At the PBE level, a (100)-oriented film of O2V (thickness ≈ 9 Å, S substituted for the outermost O) shows a near-Fermi-level density of states (DOS, window half-width ≈ 0.2 eV) of 0.380 states/eV per atom, a degree of spin polarisation around E_F of 85.82 % and a largest atomic spin magnetic moment of 1.386 Bohr magnetons. At the HSE06@PBE level, ordered ZnSe0.5Te0.5 (Pm, #6) shows a theoretical max. energy gap near E_F of 1.945 eV and a theoretical gap between the highest occupied and lowest unoccupied levels of 1.945 eV. Experiment gives ZnSe0.5Te0.5 (alloy, F-43m) a band gap of 2.12 eV. At the MACE-MPA-0 (machine-learned potential) level, a neutral vacancy on the oxygen sublattice in CNb2O (Imm2, #44) (36 atoms per supercell, pure elements as reference) shows a formation energy E_f of 4.67 eV. At the PBE level, antiperovskite Ca3OPb (remark: doubtful) shows a polycrystalline shear modulus in the Voigt-Reuss-Hill approximation of 42.05 GPa, a VRH Young's modulus of 99.22 GPa, an elastic modulus C11 of 96.23 GPa, an elastic modulus C12 of 29.32 GPa, an elastic modulus C44 of 49.00 GPa and a Poisson's ratio ν_H in the Hill approximation of 0.180. According to LAK, a chlorine substitutional on selenium in HfSeTe (P3m1, #156) (substitution level 1/9) has a near-Fermi-level density of states (DOS, window half-width ≈ 0.4 eV) of 0.191 states/eV per atom. According to PET-MAD-S 1.6 (machine-learned potential), ordered Ga0.5Al0.5N (Pmn21, #31) has a cell volume per atom of 10.9 Å3/atom. At the PBEsol level, a neutral vacancy on the manganese sublattice in spinel In2MnO4 (28-atom supercell) shows an average nearest-neighbor outward relaxation at the defect site of 0.195 Å and a maximum host-atom displacement Δr_max of 0.264 Å. According to PBE, an aluminum substitutional on tin in S2Sn (I41/amd, #141) (substitution level 1/8) has a cell spin magnetic moment of 0.952 Bohr magnetons and a largest atomic spin magnetic moment of 0.077 Bohr magnetons. At the r2SCAN level, the (100) surface of Cu2Sb-type MnAlGe (P4/nmm) (9.6 Å film) shows a workfunction of 4.65 eV. According to EAM (force field), B2 AuMg has an elastic modulus C11 of 86.19 GPa, an elastic modulus C12 of 103.2 GPa and an elastic modulus C44 of 65.94 GPa. At the PBE level, the ordered Ga0.5Al0.5P(11-20) surface (R3m, #160) (d_slab = 7.8 Å) shows an E_vac − E_VBM of 5.58 eV. At the HSE06@PBE level, a two-dimensional crystal of Bi2SeTe2 (R-3m, #166) (1-layer) shows an electron affinity (EA) of 4.27 eV. At the PET-OMat-S (machine-learned potential) level, the PdSiTi(110) surface (F-43m, #216) (d_slab = 4.1 Å) shows a surface energy σ of 1.74 J m-2. At the PBE level, the ordered In0.5Ga0.5N(010) surface (Pmc21, #26) (d_slab = 17.5 Å) (remark: doubtful: it includes the strain energy of another functional's geometry) shows a surface energy σ of 1.47 J m-2. At the LDA level, the (11-20) surface of MgAl2Si2 (P-3m1) (6.1 Å film) shows a workfunction of 4.80 eV. At the r2SCAN level, the CdLiPtSn(110) surface (F-43m, #216) (d_slab = 9.2 Å) shows a theoretical E_g of 0.00 eV. According to PBE+D3(BJ), a two-dimensional crystal of MoReS2Te2 (Cm, #8) (layer count 2) has a cleaving energy of 0.71 J m-2. According to MACE-MPA-0 (machine-learned potential), ordered Sc0.75Al0.25N (Pm-3m, #221) has a cell volume per atom of 10.9 Å3/atom. According to PBE+D3(BJ), MoSeTe (R3m, #160) has a lattice constant a of 3.395 Å, a c-axis length of 19.72 Å, a mass per unit volume of 7.655 g/cm^3, a mean distance to the closest neighbouring atom of 2.597 Å and a mean interlayer spacing ⟨d⟩ of 6.574 Å. At the TPSS level, the MgSe3Zn2(010) surface (Imm2, #44) (d_slab = 12.2 Å) (remark: doubtful: it includes the strain energy of another functional's geometry) shows a surface energy σ of 0.30 J m-2. At the PBE level, the (110) surface of Ta2NbC3 (I4/mmm) (9.0 Å film) shows a surface energy σ of 1.56 J m-2. At the HSE06@PBE level, cubic diamond (C) shows a theoretical max. energy gap near E_F of 5.245 eV and a theoretical gap between the highest occupied and lowest unoccupied levels of 5.245 eV. As measured, it has a band gap of 5.5 eV (diamond, 298 K). According to SevenNet-l3i5 (machine-learned potential), a neutral N vacancy (next to 3 Mg and 1 Sn) in MgSnN2 (R3m) (28-atom cell, from the pure elements) has a formation energy E_f of 0.55 eV. At the rVV10 level, a two-dimensional crystal of ordered W0.5Mo0.5O3 (Pm, #6) (layer count 2) shows a theoretical E_g of 0.79 eV. According to PBE, the (110) surface of Ni3Zn2Ga (P4/mmm) (7.9 Å film) has a workfunction of 4.64 eV. According to PBE, AlLa2LuO6 (Pm, #6) has a mass per unit volume of 6.287 g/cm^3, a mean distance to the closest neighbouring atom of 2.026 Å and a mean nearest-neighbour (NN) distance of aluminum for a coordination number of 4 of 1.860 Å. At the PBE level, a lead substitutional on indium (site 2 of 3) in ordered In0.6Ga0.4P (Cm, #8) (substitution level 1/9) shows a lattice constant a of 7.134 Å, a lattice parameter b of 4.118 Å, a c-axis length of 16.94 Å, an average of the 4 shortest interatomic distances from the doping site of 2.678 Å and a volume change per atom of 1.873 %. At the PBE level, Be10CdO12Zn (P1, #1) (remark: doubtful) shows a harmonic mean of the directional hole effective masses of 1.765 mₑ. According to PBEsol0, a neutral arsenic-on-gallium antisite defect in Al2As3Ga (P3m1, #156) (24-atom supercell) has a theoretical max. energy gap near E_F of 1.014 eV and a theoretical gap between the highest occupied and lowest unoccupied levels of 1.014 eV. According to PBEsol, the (001) surface of tetragonal CsO2 (I4/mmm) (10.7 Å film) has a near-Fermi-level density of states (DOS, window half-width ≈ 0.2 eV) of 2.226 states/eV per atom. According to LDA, a two-dimensional crystal of BiS3Sb (Cm, #8) (layer count 2) (remark: doubtful) has an E_vac − E_VBM of 5.84 eV. According to SevenNet-l3i5 (machine-learned potential), a neutral tin-on-calcium antisite defect in Ca2Ge2Sn (P4/mbm, #127) (30 atoms per supercell, pure elements as reference) has a formation energy E_f of 1.84 eV.